DFT results

compound  space group  theory  remark  energy of mixing ΔE_mix (reference states: VI2 and VBr2, both in space group P-3m1) [meV atom⁻¹]
Br3I5V4  Cm, #8  LDA  not the ground state; doubtful: it includes the strain energy of another functional's geometry  14.22